First-principles data

Q: What does r2SCAN+rVV10 give for the reaction Br* + H* → HBr(g) (recombinative desorption) at the two atoms of one dimer (Si-Br and Si-H) on clean Si(001)-(2×1) apart from the reaction site (cell cross-section 2.36 nm² parallel to the surface) (remark: this method missed its lab check on barriers; a lower path may exist; no saddle was found)?
A: The energy barrier is 3.00 eV.